## CaZrN2 in R-3m
hybrid DFT (HSE06) results
calculated direct band gap: 2.13 eV
calculated band gap including spin-orbit coupling: 1.38 eV

## ordered Ga$_{0.5}$Al$_{0.5}$As$_{0.5}$P$_{0.5}$ in R3m, no. 160
G0W0 with spin-orbit coupling results
calculated bandgap energy: 2.28 eV

## GdSb$_{2}$O$_{4}$I in P4/mmm, no. 123
hybrid DFT (HSE06) results
calculated direct band gap: 1.98 eV
calculated band gap including spin-orbit coupling: 1.23 eV

## perovskite LaInO$_{3}$
DFT (r2SCAN) results
self-trapped hole level depth: 1.19 eV
self-trapping energy of the hole polaron: 0.239 eV

## ScV2O4 in I41/amd
r²SCAN, with faces that a learned potential relaxed and DFT didn't results
formation energy of a 5 nm nanoparticle from MLIP-relaxed slabs (no DFT relaxation): -2.820 eV/atom

## NaInSi$_{2}$O$_{6}$ clinopyroxene
DD-RSH-CAM with spin-orbit coupling results
calculated difference between the lowest direct and fundamental band gaps (E$_{dir}$ − E$_{g}$) in DD-RSH-CAM: 0.15 eV

## Sr$_{6}$CaHf(BO$_{3}$)$_{6}$ in R-3, no. 148
DD-r²SCANH with spin-orbit coupling results
DD-r2SCANH minimum direct gap minus fundamental gap: 0.04 eV

## Ba4InSbO8 in Cmmm
hybrid DFT (HSE06) results
calculated direct band gap: 4.30 eV
calculated band gap including spin-orbit coupling: 4.22 eV

## SrMgAs2O7 in P21/c
hybrid DFT (HSE06) results
net magnetization: 0.00 μB/atom

## β-CdP2 in P43212
the study of doping limits (r²SCAN, against HSE06's band edges) results
n-type dopability limit below the conduction-band minimum (CBM): -0.019 eV
p-type pinning energy relative to the VBM: -0.33 eV

## Ag$_{3}$TaS$_{4}$ in P-43m, no. 215, (110) face
DFT (r2SCAN) results
γ$_{surf}$: 0.43 J/m2

## Mo$_{3}$Al$_{2}$N in P4$_{1}$32, no. 213, (100) face
DFT (r2SCAN) results
γ$_{surf}$: 2.11 J/m2

## TaTe$_{4}$ in P4/mcc, no. 124, (210) face
r²SCAN+rVV10 results
WF: 4.21 eV

## NbW in Cmmm, no. 65, (010) face
r²SCAN+rVV10 results
WF: 4.78 eV

## Rh$_{5}$Ge$_{3}$ in Pbam, no. 55, (041) face
DFT (r2SCAN) results
r2SCAN molecular adsorption energy of H$_{2}$O: -0.62 eV

## (H$_{3}$O)UVO$_{6}$ in P2$_{1}$/c, no. 14
r²SCAN+rVV10 results
separation between the self-trapped electron level and the bottom of the conduction band: 1.24 eV
E$_{ST}$ (electron): 0.50 eV